compound, symmetry, case, theory, remark, result
tetragonal Hf3Ru2Pd, "P4/mmm, No. 123", "(1 1 0) facet, 9.0-Å-thick slab", BEEF-vdW, -, DOS near E_F (about ±0.2 eV) 0.731 states/eV per atom
hexagonal Mg3Y2Cu, "P63/mmc, No. 194", "(10-10) facet, 5.1-Å-thick slab", HSE06, doubtful, DOS near E_F (about ±0.2 eV) 0.748 states/eV per atom
VRu2Ga, Fm-3m, "(110) surface, 4.2 Å film", HSE06, -, DOS near E_F (about ±0.2 eV) 0.448 states/eV per atom
tetragonal Ti2VGe2, "P4/mbm, No. 127", -, PBEsol, -, DOS near E_F (about ±0.2 eV) 0.573 states/eV per atom
rhombohedral WCo, "R-3m, No. 166", -, r2SCAN, -, DOS near E_F (about ±0.2 eV) 0.765 states/eV per atom; mean carrier speed at the Fermi energy 4.910 10⁵ m/s; spin polarization P close to the Fermi level -8.75 %; maximum local spin moment 1.677 Bohr magnetons
ThSi2-type YSi2, I41/amd, "(110) surface, 8.3 Å film", HSE06, -, DOS near E_F (about ±0.2 eV) 0.363 states/eV per atom
monoclinic AgAuCuSn, "P21/m, No. 11", "(1 0 0) facet, 10.2-Å-thick slab", r²SCAN+SOC, doubtful, DOS near E_F (about ±0.2 eV) 0.393 states/eV per atom
tetragonal CeCoGe, "P4/nmm, No. 129", -, PBEsol, -, DOS near E_F (about ±0.2 eV) 1.668 states/eV per atom; spin polarization P close to the Fermi level 72.80 %; maximum local spin moment 0.619 Bohr magnetons
tetragonal Ru2Al3, "I4/mmm, No. 139", "(1 1 0) facet, 6.5-Å-thick slab", optB88-vdW, -, DOS near E_F (about ±0.2 eV) 0.550 states/eV per atom
cubic WCr, "Pm-3m, No. 221", "(1 1 0) facet, 10.6-Å-thick slab", HSE12, -, DOS near E_F (about ±0.2 eV) 0.435 states/eV per atom
cubic ZrCuGa, "F-43m, No. 216", "(1 1 0) facet, 12.5-Å-thick slab", HSE06, -, DOS near E_F (about ±0.2 eV) 0.282 states/eV per atom
tetragonal SrMg2Y, "P4/mmm, No. 123", "(1 1 0) facet, 11.1-Å-thick slab", HSE06, -, DOS near E_F (about ±0.2 eV) 0.772 states/eV per atom
orthorhombic WTiO4, "Pmc21, No. 26", "(1 1 0) facet, 7.2-Å-thick slab", PBEsol, -, DOS near E_F (about ±0.2 eV) 0.579 states/eV per atom
orthorhombic La2AuCu, "Pmn21, No. 31", -, HSE12, -, DOS near E_F (about ±0.2 eV) 0.430 states/eV per atom
hexagonal HfNi6Ge6, "P6/mmm, No. 191", "(10-11) facet, 3.8-Å-thick slab", HSE06, -, DOS near E_F (about ±0.2 eV) 0.625 states/eV per atom
tetragonal AlSnS2, "I4/mcm, No. 140", "(1 0 0) facet, 15.6-Å-thick slab", LDA, -, DOS near E_F (about ±0.2 eV) 0.244 states/eV per atom
tetragonal Zr2Sn, "I4/mmm, No. 139", "(1 0 0) facet, 9.3-Å-thick slab", r2SCAN, -, DOS near E_F (about ±0.2 eV) 1.089 states/eV per atom
La3Pt2NiIn3, P-62m, "(10-10) surface, 19.7 Å film", HSE06, -, DOS near E_F (about ±0.2 eV) 0.653 states/eV per atom
hexagonal IrPd5, "P-6m2, No. 187", "(11-20) facet, 8.2-Å-thick slab", r²SCAN+SOC, -, DOS near E_F (about ±0.2 eV) 1.786 states/eV per atom
tetragonal RhPt3, "I4/mmm, No. 139", "(1 0 0) facet, 5.8-Å-thick slab", PBEsol, doubtful, DOS near E_F (about ±0.2 eV) 1.873 states/eV per atom
SrPd2InSn, -, "(100) surface slab, approximately 9 Å thick, indexed in the unit cell of the ordered structure", HSE06, -, DOS near E_F (about ±0.2 eV) 0.481 states/eV per atom
orthorhombic V2Pt, "Fmmm, No. 69", "(0 0 1) facet, 5.9-Å-thick slab", optB88-vdW, -, DOS near E_F (about ±0.2 eV) 1.502 states/eV per atom
monoclinic CSi7, "C2/m, No. 12", "(1 0 0) facet, 11.2-Å-thick slab", PBEsol, -, DOS near E_F (about ±0.2 eV) 0.334 states/eV per atom
monoclinic SrPt2SnAs, "P21/m, No. 11", "(1 0 0) facet, 9.1-Å-thick slab", PBEsol, -, DOS near E_F (about ±0.2 eV) 0.523 states/eV per atom